DFT results

| Compound | Space group | Case | Method | Remark | Result |
|---|---|---|---|---|---|
| Al₃As₂Sb | Imm2 | +2.25% [100]/[001] shear strain | PBE | - | mean electron mass 0.34 m_e |
| YSc3AlInN6 | Pmm2 | - | PBEsol | - | hole mass (harmonic mean over directions) 0.441 m_e |
| chromium sulfide bromide (CrSBr) | - | 2D slab, in-plane uniaxial ε = -1.2%, ⊥ shortest lattice translation | HSE06 | - | net moment 1.00 μB/atom |
| Sr₂ZrPbO₆ | P4/mmm | - | PBE | - | computed smallest direct gap 2.517 eV |
| TaAl₂ | P6₂22 | - | PBEsol | - | volume 16.5 Å³/atom |
| Cd₄S₃Se | P3m1 | - | Stillinger-Weber (force field) | without LO-TO splitting | top optical phonon 375 cm-1 |
| Zr₃S₅Se | - | 2D slab | PBEsol | - | computed band gap 0.80 eV |
| Pd₃Cd₃Sb₂ | Pm | ε_biax = +3% in the (010) plane | PBEsol | - | density of states at the Fermi level 0.425 states/eV per atom; energy relative to the unstrained cell 5.814 meV/atom; mean in-plane stress, positive in tension 1.471 GPa |
| Ga₃AlN₄ | P3m1 | - | r2SCAN | - | volume 11.4 Å³/atom |
| Ti3Te4 | C2/m | -1% biaxial strain in the (001) plane | PET-OMat-S (machine-learned potential) | - | volume 24.1 Å³/atom |
| InGa₃S₄ | P3m1 | - | r2SCAN+D3(BJ) | - | volume 22.6 Å³/atom |
| MgSnBi₂ | R3m | - | PET-OMat-S (machine-learned potential) | - | energy of formation 0.04 eV/atom |
| LaYAl₂O₆ | P4/mmm | -1.6% uniaxial deformation along [001] | PBEsol | without LO-TO splitting | top optical phonon 804 cm-1 |
| Li₂TaNbO₆ | R3̄ | -1.2% uniaxial deformation along [0001] | PBEsol | without LO-TO splitting | top optical phonon 896 cm-1 |
| L12 YAl3 | Pm-3m | - | MACE-MPA-0 (machine-learned potential) | - | bulk modulus 74 GPa |
| WMoN₂ | P3m1 | P3m1 atomic arrangement with 12% mixed pairs | optB88-vdW | - | density of states within about 0.4 eV of the Fermi level 0.407 states/eV per atom |